Crystal; Space group; Method; Result
C2H3KS3; P21/c; r²SCAN+rVV10; mean energy of the filled sulfur 3p states measured from the valence band edge -2.25 eV
GaSb2Te2Cl4; P-1; r²SCAN+rVV10; mean energy of the filled chlorine 3p states measured from the valence band edge -3.49 eV
PuNaKBr6; P-31c; r²SCAN+U; mean energy of the filled bromine 4p states measured from the valence band edge -1.07 eV
Bi2RhS4Cl; C2/m; r²SCAN+rVV10; "mean energy of the filled sulfur 3p states measured from the valence band edge -3.06 eV; 3p-projected electron count per Cl site in the occupied bands 5.5; mean energy of the filled chlorine 3p states measured from the valence band edge -2.95 eV"